DFT results

At the DFT (PBEsol) level, KCrSbAsS<sub>7</sub> [P1] shows a directionally averaged hole effective mass (harmonic mean) of 1.627 m₀ and a maximum local spin moment of 2.620 μ_B.

According to DFT (r2SCAN), ordered Cs<sub>0.5</sub>Na<sub>0.5</sub>F [R-3m] (remark: doubtful) has a directionally averaged hole effective mass (harmonic mean) of 2.380 m₀.

At the rev-vdW-DF2 level, a freestanding sheet of ordered SnS<sub>0.5</sub>Se<sub>0.5</sub> [Pmc2<sub>1</sub>] (1 ML) shows a directionally averaged hole effective mass (harmonic mean) of 0.221 m₀.

According to PBE+D3, matlockite-type BaFCl [P4/nmm] has a directionally averaged hole effective mass (harmonic mean) of 1.822 m₀.

At the DFT (r2SCAN) level, monoclinic ordered Al0.25In0.25Ga0.5Sb [Cm] (remark: doubtful: the gap is so narrow that the bands may be inverted) shows a directionally averaged hole effective mass (harmonic mean) of 0.089 m₀.

According to DFT (PBEsol), Li<sub>2</sub>TaNbO<sub>6</sub> [R3] has a directionally averaged hole effective mass (harmonic mean) of 1.671 m₀.

According to DFT (PBE), Hf<sub>3</sub>Ge<sub>3</sub>N<sub>4</sub>O<sub>6</sub> [Amm2] (remark: doubtful) has a directionally averaged hole effective mass (harmonic mean) of 0.822 m₀.

According to DFT (PBE), In<sub>2</sub>AlGa<sub>2</sub>As<sub>5</sub> [P1] has a directionally averaged hole effective mass (harmonic mean) of 0.081 m₀.

According to r²SCAN+rVV10, a freestanding sheet of beta-H<sub>2</sub>NiO<sub>2</sub> (1 ML) has a directionally averaged hole effective mass (harmonic mean) of 1.148 m₀ and a maximum local spin moment of 1.685 μ_B.

At the DFT (r2SCAN) level, Al<sub>4</sub>PAs<sub>2</sub>Sb [R3m] shows a directionally averaged hole effective mass (harmonic mean) of 0.288 m₀.

According to rev-vdW-DF2, a freestanding sheet of BiSbSeTe<sub>2</sub> [C2/m] (1 ML) (remark: doubtful) has a directionally averaged hole effective mass (harmonic mean) of 0.264 m₀.

According to r²SCAN+D4, a freestanding sheet of ordered Sb<sub>2</sub>Se<sub>1.5</sub>Te<sub>1.5</sub> [Pm] (2L) has a directionally averaged hole effective mass (harmonic mean) of 2.917 m₀.